Q: What does r2SCAN meta-GGA give for CdMg4Se5 (11-20) in P3m1?
A: The ionization potential is 6.20 eV.

Task: estimate the r2SCAN meta-GGA result for SnCdAg2Te4 (001) in I-42m.
Answer: ionization potential 5.18 eV

Q: What does r2SCAN meta-GGA give for magnesium metavanadate (110) in P-1?
A: The ionization potential is 8.62 eV.

Task: estimate the r²SCAN+U result for MoK2F5 (100) in C2/c.
Answer: ionization potential 4.32 eV